DFT results

- Na2PbF2I4 (#139): DFT (LDA) (remark: doubtful: it includes the strain energy of another functional's geometry) energy of formation -1.4 eV per atom
- Pd-Ag compound Pd7Ag (#225): RPA@r²SCAN energy of formation -0.1 eV per atom
- Sc2NbSbO8 (#65): DFT-PBEsol energy of formation -2.8 eV per atom
- magnesium mercury sulfide MgHg2S3 (#9): DFT-PBEsol energy of formation -0.6 eV per atom